formula; case; method; remark; result
hydroxylated monoclinic HfO2(-111), with 2.3 terminal OH and 2.3 bridging OH per nm²; "surface O atom (bonded to H and Hf, and to B of the adsorbate; 0.1 Å above the adsorbate-free surface's top heavy atom) beside intact adsorbed BMe3, coverage 0.76 per nm²"; r2SCAN ΔSCF on r2SCAN+rVV10 geometries; its lab check passed, but had no case like this; "O 1s BE (vs. E_vac of the adsorbate-free surface, one-point calibration to experiment) 536.82 eV; O 1s binding energy shift relative to the substrate peak 1.62 eV; O 1s initial-state shift vs. the substrate line 0.56 eV; final-state component of the O 1s CLS (referenced to the substrate line) 1.06 eV"
a-SiO2 (4.1 Si-CH3/nm²); "O atom (in C12H28HfO4; bonded to C and Hf; one of 3 alike) of reacted Hf(OiPr)4 (split into C9H21HfO3 (on O) and C3H7O (on Si)), coverage 0.34 per nm²"; r2SCAN ΔSCF on r2SCAN+rVV10 geometries; "its lab check passed, but had no case like this; one small patch, and a learned potential made the glass; other products may be lower"; "O 1s BE (vs. E_vac of the adsorbate-free surface, one-point calibration to experiment) 536.07 eV; O 1s binding energy shift relative to the substrate peak -1.27 eV; O 1s initial-state shift vs. the substrate line -0.75 eV; final-state component of the O 1s CLS (referenced to the substrate line) -0.52 eV"
Al2O3 (amorphous, bare surface); "surface O atom (bonded to 2 Al; 2.8 Å below the adsorbate-free surface's top heavy atom) beside intact adsorbed RuCp2, coverage 0.90 per nm²"; HSE06 ΔSCF on r2SCAN+rVV10 geometries; "its lab check passed, but had no case like this; one small patch, and a learned potential made the glass; a bond of the surface opens"; "O 1s BE (vs. E_vac of the adsorbate-free surface, one-point calibration to experiment) 536.05 eV; O 1s binding energy shift relative to the substrate peak -0.77 eV"
clean monoclinic ZrO2(-111) slab; "surface O atom (bonded to H and 2 Zr; donating an H bond to I; 0.1 Å above the adsorbate-free surface's top heavy atom) beside reacted HI (split into I (on Zr) and H (on O)), coverage 0.75 per nm²"; PBEsol ΔSCF on r2SCAN+rVV10 geometries; "its lab check passed, but had no case like this; other products may be lower"; "O 1s BE (vs. E_vac of the adsorbate-free surface, one-point calibration to experiment) 536.56 eV; O 1s binding energy shift relative to the substrate peak 1.22 eV"
hydroxylated wurtzite ZnO(0001), with 5.6 bridging OH per nm²; "surface O atom (bonded to Zn, and to Ta of the adsorbate; accepting an H bond from O; 0.6 Å above the adsorbate-free surface's top heavy atom) beside reacted TaCl5 (split into Cl4Ta (on O and Zn) and Cl (on Zn)), coverage 0.92 per nm²"; PBEsol ΔSCF on r2SCAN+rVV10 geometries; "its lab check passed, but had no case like this; the slab has an unscreened polarization field; the slab's own field lowers the top's lines by roughly 0.2 eV against the substrate's; other products may be lower"; "O 1s BE (vs. E_vac of the adsorbate-free surface, one-point calibration to experiment) 533.83 eV; O 1s binding energy shift relative to the substrate peak 0.30 eV"
hydroxylated hexagonal La2O3(0001), with 10.0 OH per nm²; "surface O atom (bonded to 2 La, and to Ta of the adsorbate; 0.2 Å above the adsorbate-free surface's top heavy atom) beside the adsorbed product of the step O-H* + TaCl5 → O-TaCl4* + HCl, coverage 0.83 per nm²"; r2SCAN ΔSCF on r2SCAN+rVV10 geometries; "its lab check passed, but had no case like this; one of several forms of this termination; the surface is metastable, as it has a lower form; the product may have lower forms; a little less sure, as it converged slowly"; O 1s BE (vs. E_vac of the adsorbate-free surface, one-point calibration to experiment) 535.72 eV